Calculated properties

With DFT-PBEsol, we obtain for ordered Hf$_{0.6}$Ti$_{0.4}$N (R-3m) (ε$_{biax}$ = -2.25% in the (0001) plane, all other strains zero) (remark: doubtful) an energy relative to the unstrained cell of 23.83 meV/atom. With DFT-r2SCAN, we obtain for naquite (FeSi) ((001) plane strained biaxially by +1.6%) an energy relative to the unstrained cell of 7.926 meV/atom and a mean in-plane stress, positive in tension of 7.338 GPa. Calculations on ordered Mg$_{0.6}$Zn$_{0.4}$O (R-3m) ((0001) plane strained biaxially by -1.5%) with rigid-ion Morse (force field) yield an energy relative to the unstrained cell of 4.956 meV/atom and a mean in-plane stress, positive in tension of -5.827 GPa. With Tersoff (force field), we obtain for GeSi5 (Cm) (+2.4% biaxial strain in the (001) plane, other dimensions held) an energy relative to the unstrained cell of 15.05 meV/atom and a mean in-plane stress, positive in tension of 4.263 GPa. Calculations on ordered Ga$_{0.4}$Al$_{0.6}$N (R3m) ([11-20]–[1-100] shear strain: +3%) with SevenNet-l3i5 (machine-learned potential) yield an energy relative to the unstrained cell of 3.799 meV/atom and a shear stress of 3.674 GPa. With DFT (LDA), we obtain for B1 AgCl ((001) plane strained biaxially by +1%) an energy relative to the unstrained cell of 0.925 meV/atom and a mean in-plane stress, positive in tension of 0.824 GPa. Calculations on CdZnS2 (R3m) (-2% biaxial strain in the (0001) plane) with DFT-PBE yield an energy relative to the unstrained cell of 6.755 meV/atom and a mean in-plane stress, positive in tension of -2.277 GPa. With DFT-PBE, we obtain for ordered Hf$_{0.5}$Ti$_{0.5}$C (Pmmn) ((010) plane strained biaxially by +2.25%) (remark: doubtful) an energy relative to the unstrained cell of 17.81 meV/atom. With PET-MAD-S 1.6 (machine-learned potential), we obtain for ordered Zr$_{0.4}$Ti$_{0.6}$N (R-3m) ([0001]–[1-100] shear strain: +4.5%) an energy relative to the unstrained cell of 12.29 meV/atom and a shear stress of 8.352 GPa. With SevenNet-l3i5 (machine-learned potential), we obtain for Fe$_{3}$InO$_{6}$ (R3) ((0001) plane strained biaxially by +2%) an energy relative to the unstrained cell of 8.739 meV/atom and a mean in-plane stress, positive in tension of 6.200 GPa. Calculations on Ru$_{3}$Sr$_{2}$BaO$_{9}$ (Cmmm) ((100) plane strained biaxially by -4.5%) with SevenNet-l3i5 (machine-learned potential) yield an energy relative to the unstrained cell of 37.13 meV/atom and a mean in-plane stress, positive in tension of -9.444 GPa. With r2SCAN+rVV10, we obtain for InAg (P-6m2) ((0001) plane strained biaxially by +3%) (remark: doubtful) an energy relative to the unstrained cell of 11.43 meV/atom. Calculations on ordered Ga$_{0.5}$Al$_{0.5}$P (P-4m2) (-0.75% [100] uniaxial strain) with PBE+D3(BJ) yield an energy relative to the unstrained cell of 0.465 meV/atom and a uniaxial stress, positive in tension of -0.987 GPa. Calculations on ordered Sc$_{0.8}$In$_{0.2}$N (R-3m) ((0001) plane strained biaxially by +1.5%) with PET-OMAD-S (machine-learned potential) yield an energy relative to the unstrained cell of 7.186 meV/atom and a mean in-plane stress, positive in tension of 6.553 GPa. Calculations on AlBNAs (P-6m2) (-2% [11-20] uniaxial strain) with PET-OMat-S+D3(BJ) (machine-learned potential) yield an energy relative to the unstrained cell of 6.351 meV/atom and a uniaxial stress, positive in tension of -6.909 GPa. With DFT-PBEsol, we obtain for Al3NPAs (P3m1) (+2.4% uniaxial strain along [0001], other dimensions held) an energy relative to the unstrained cell of 5.647 meV/atom and a uniaxial stress, positive in tension of 4.298 GPa. With DFT-PBE, we obtain for ordered Hf$_{0.25}$Ti$_{0.75}$Si (Pmmm) ((010) plane strained biaxially by +1.5%) an energy relative to the unstrained cell of 4.554 meV/atom and a mean in-plane stress, positive in tension of 2.822 GPa. Calculations on BiTe (Fm-3m) (+1.5% biaxial strain in the (110) plane) with PET-OMAD-S (machine-learned potential) yield an energy relative to the unstrained cell of 1.198 meV/atom and a mean in-plane stress, positive in tension of 0.379 GPa. Calculations on AlGaInP$_{3}$ (P3m1) ((11-20) plane strained biaxially by +0.75%) with GFN1-xTB (tight binding) yield an energy relative to the unstrained cell of 1.083 meV/atom and a mean in-plane stress, positive in tension of 1.000 GPa. With Stillinger-Weber (force field), we obtain for Cd3ZnS3Se (Pm) (+0.75% uniaxial strain along [010]) an energy relative to the unstrained cell of 0.424 meV/atom and a uniaxial stress, positive in tension of 0.766 GPa. Calculations on wurtzite MgO ((10-10) plane strained biaxially by +2%) with DFT-PBE yield an energy relative to the unstrained cell of 4.749 meV/atom and a mean in-plane stress, positive in tension of 3.257 GPa. Calculations on a sheet of Si3H (+1% biaxial strain in its plane) with DFT (LDA) yield an energy relative to the unstrained cell of 1.876 meV/atom and a mean in-plane stress, positive in tension of 2.144 N/m. With DFT-PBE, we obtain for SnMgN$_{2}$ (P3m1) ((0001) plane strained biaxially by -3%) (remark: doubtful) an energy relative to the unstrained cell of 22.23 meV/atom. With CHGNet 0.3.0+D3(BJ) (machine-learned potential), we obtain for AgMgP (Pnma) ((001) plane strained biaxially by +1.5%) an energy relative to the unstrained cell of 0.328 meV/atom and a mean in-plane stress, positive in tension of 0.857 GPa. With MACE-MPA-0 (machine-learned potential), we obtain for Sn$_{4}$Ir$_{3}$Fe (R3) ((0001) plane strained biaxially by +2.4%) (remark: not the ground state) an energy relative to the unstrained cell of 1.979 meV/atom and a mean in-plane stress, positive in tension of 1.024 GPa. With CHGNet 0.3.0 (machine-learned potential), we obtain for CoRh (R-3m) (+2% [1-100] uniaxial strain) an energy relative to the unstrained cell of 2.295 meV/atom and a uniaxial stress, positive in tension of 2.737 GPa. With CHGNet 0.3.0 (machine-learned potential), we obtain for WZ AlAs (ε$_{biax}$ = +3% in the (0001) plane, all other strains zero) an energy relative to the unstrained cell of 16.51 meV/atom and a mean in-plane stress, positive in tension of 3.390 GPa. With MACE-MPA-0 (machine-learned potential), we obtain for InSc$_{6}$N$_{7}$ (R-3m) (under uniaxial strain of -3% in the [11-20] direction, other dimensions fixed) an energy relative to the unstrained cell of 14.07 meV/atom and a uniaxial stress, positive in tension of -13.29 GPa. With DFT-PBE, we obtain for AuInSn3 (Cc) (+0.5% biaxial strain in the (100) plane) (remark: doubtful) an energy relative to the unstrained cell of 0.172 meV/atom. Calculations on SnPbSSe (R3m) (ε$_{biax}$ = +2% in the (0001) plane, all other strains zero) with PET-MAD-S 1.6 (machine-learned potential) yield an energy relative to the unstrained cell of 7.143 meV/atom and a mean in-plane stress, positive in tension of 1.996 GPa. With DFT-PBEsol, we obtain for NaCl-type CsF (ε$_{biax}$ = +3% in the (001) plane, all other strains zero) an energy relative to the unstrained cell of 7.846 meV/atom and a mean in-plane stress, positive in tension of 1.488 GPa. Calculations on Sr5Bi3 (P63/mcm) (+1.5% uniaxial strain along [11-20]) with PET-OMat-S (machine-learned potential) yield an energy relative to the unstrained cell of 1.575 meV/atom and a uniaxial stress, positive in tension of 0.848 GPa.